Formula	Symmetry	Case	Method	Remark	CBM depth below vacuum [eV]
SnSiO₄	Cmmm, #65	(010) face, 9.7 Å film	DFT-PBEsol	-	5.66
BaAu2GeTe4	I222	(010) surface, 11.9 Å film	PBEsol+D3(BJ)	-	4.47
mercury zinc telluride (HgZnTe₂)	Pmn2₁, #31	(100) face, 4.4 Å film	DFT-PBEsol	-	3.52
CsYbI3	Pnma	(001) surface, 12.5 Å film	DFT-PBEsol	-	2.68
RbRuF6	-	(11-20) film, about 8 Å thick, with Cl for the outermost F	hybrid DFT (HSE06)	-	6.11
MgTe	-	(010) film, about 14 Å thick, with Se for the outermost Te	HSE12	-	3.16
Ga₄InAs₂Sb₃	R3m, #160	(112̄0) face, 4.3 Å film	DFT (r2SCAN)	-	3.77
indium aluminum phosphide (In₂AlP₃)	Cmc2₁, #36	(110) face, 8.0 Å film	DFT (r2SCAN)	-	3.60
InGaSSe	Pmn21	(110) surface, 11.8 Å film	DFT (LDA)	doubtful: the cells may differ in a second way, such as a distortion that only some of them made, so their differences needn't come from the stated change	4.19
actinium lanthanum sulfide (AcLaS₄)	Cm, #8	(010) face, 10.3 Å film	SCAN	-	2.67
V₂MgO₂F₈	C2/m, #12	sheet, 1 layer	HISS	-	5.53
WMoS3Se	Pmn21	sheet, 1 layer	r2SCAN+rVV10	doubtful	4.16